Computed values

PET-OMAD-S (machine-learned potential) gives Sc3AsS2 (C2/m) a modulus of rigidity (Hill average) of 57.17 GPa, an E_VRH of 143.9 GPa, an isotropic Poisson ratio (VRH) of 0.259, a longitudinal sound velocity vl (polycrystalline) of 6.454 km/s, a S-wave velocity of the polycrystalline material of 3.683 km/s and a θD from the mean sound velocity of 465.1 K.
PET-OMat-S (machine-learned potential) gives Hf2PSe (R3m) a modulus of rigidity (Hill average) of 55.12 GPa, an E_VRH of 141.9 GPa, an elastic constant C11 of 167.0 GPa, an elastic constant C12 of 53.48 GPa, an elastic constant C13 of 100.8 GPa and an elastic constant C33 of 176.5 GPa.
EAM (force field) predicts that the Cu-Ag compound Cu2Ag7 (P-31m) has a modulus of rigidity (Hill average) of 35.58 GPa, an E_VRH of 96.74 GPa, an elastic constant C11 of 172.9 GPa, an elastic constant C12 of 90.11 GPa, an elastic constant C13 of 79.03 GPa and an elastic constant C33 of 190.9 GPa.
MACE-MPA-0 (machine-learned potential) gives Ti4Mn4VFe3Al4 (P-43m) a modulus of rigidity (Hill average) of 86.74 GPa, an E_VRH of 214.3 GPa, a largest normal-mode wavenumber at the simulation cell's Brillouin-zone center of 345.8 cm⁻¹, an isotropic Poisson ratio (VRH) of 0.235, a longitudinal sound velocity vl (polycrystalline) of 6.533 km/s and a S-wave velocity of the polycrystalline material of 3.843 km/s.
SevenNet-l3i5 (machine-learned potential) predicts that the Pd-Ni-Ag-Sn compound Pd6Ni2AgSn3 (C2/m) has a modulus of rigidity (Hill average) of 42.29 GPa, an E_VRH of 115.5 GPa, a largest normal-mode wavenumber at the simulation cell's Brillouin-zone center of 201.3 cm⁻¹, an alloy formation enthalpy from the P4/mmm parent compounds Pd2NiSn and Pd2AgSn of 9.059 meV/atom, an isotropic Poisson ratio (VRH) of 0.365 and a longitudinal sound velocity vl (polycrystalline) of 4.367 km/s.
PBEsol gives Ti3Fe5RuSi3 (titanium iron ruthenium silicide) (Imm2) a modulus of rigidity (Hill average) of 151.3 GPa, an E_VRH of 378.2 GPa, a largest normal-mode wavenumber at the simulation cell's Brillouin-zone center of 406.5 cm⁻¹, an alloy formation enthalpy from the Fm-3m parent compounds TiFe2Si and TiRu2Si of 20.58 meV/atom, an isotropic Poisson ratio (VRH) of 0.250 and a longitudinal sound velocity vl (polycrystalline) of 7.874 km/s.
EAM (force field) gives the Zr-Ti-Co-Pd compound ZrTiCoPd (P4mm) (remark: doubtful: it relaxed to a cell whose proportions differ from the given one's by over 8%) a modulus of rigidity (Hill average) of 35.98 GPa, an E_VRH of 99.68 GPa, an elastic constant C11 of 164.8 GPa, an elastic constant C12 of 126.8 GPa, an elastic constant C13 of 140.2 GPa and an elastic constant C33 of 158.4 GPa.
PET-OMat-S (machine-learned potential) gives LaAu3Al3 (Pmmn) a modulus of rigidity (Hill average) of 29.83 GPa, an E_VRH of 80.96 GPa, an isotropic Poisson ratio (VRH) of 0.357, a longitudinal sound velocity vl (polycrystalline) of 3.713 km/s, a S-wave velocity of the polycrystalline material of 1.751 km/s and a θD from the mean sound velocity of 216.9 K.
MACE-MPA-0 (machine-learned potential) predicts that RbLiZnTeS (C2221) has a modulus of rigidity (Hill average) of 7.76 GPa, an E_VRH of 20.76 GPa, a largest normal-mode wavenumber at the simulation cell's Brillouin-zone center of 378.9 cm⁻¹, an alloy formation enthalpy from the I-4m2 parent compounds RbLiZnTe2 and RbLiZnS2 of 16.70 meV/atom, an isotropic Poisson ratio (VRH) of 0.338 and a longitudinal sound velocity vl (polycrystalline) of 2.873 km/s.
MACE-MPA-0 (machine-learned potential) gives TlBO3 (R-3c) a modulus of rigidity (Hill average) of 40.17 GPa, an E_VRH of 107.0 GPa, an elastic constant C11 of 195.7 GPa, an elastic constant C12 of 99.53 GPa, an elastic constant C13 of 72.17 GPa and an elastic constant C33 of 121.1 GPa.
SevenNet-l3i5 (machine-learned potential) predicts that Ba2PdAu6Si (barium palladium gold silicide) (R-3m) has a modulus of rigidity (Hill average) of 14.97 GPa, an E_VRH of 41.86 GPa, an elastic constant C11 of 90.58 GPa, an elastic constant C12 of 55.14 GPa, an elastic constant C13 of 59.59 GPa and an elastic constant C33 of 84.02 GPa.
PBEsol predicts that Ru3Ge (ruthenium germanide) (P63/mmc) has a modulus of rigidity (Hill average) of 23.27 GPa, an E_VRH of 67.94 GPa, an elastic constant C11 of 316.0 GPa, an elastic constant C12 of 290.9 GPa, an elastic constant C13 of 209.3 GPa and an elastic constant C33 of 469.6 GPa.